DFT results

Formula & Case & Theory & Remark & Share of the assigned vibration in the band [%] \\
\hline
α-cristobalite SiO$_{2}$(101) slab bearing 4.9 single silanols (≡Si-OH) per square nanometer of surface & band of the symmetric Hf-O stretch of O bonded to two Hf (mixed with the symmetric Hf-O stretch of OH bonded to two Hf; one mode per cell) at the reacting site after the step Hf-O-H* + HfCl4 → Hf-O-HfCl3* + HCl (earlier: HfCl4 binds at O-H and loses Cl as HCl, then H2O replaces the grafted group's Cl with OH, releasing HCl (three times)), 1.6 nm² cell & r2SCAN+rVV10 & the product may have lower forms; less sure, as it couples to atoms that were held & 55 \\